First-principles data

We ran rev-vdW-DF2 on CCHCHCH(C)O(a) → CHCHC(a) + CCHO(a) on the iridium (211) surface and found that its length of the breaking C-C bond at the TS is 2.15 Å, its absolute value of the transition-state imaginary frequency, frozen slab is 478 1/cm, its Q_ads^TS (Bader, net) is -1.04 e and its ZPVE correction to the forward barrier height is -0.08 eV.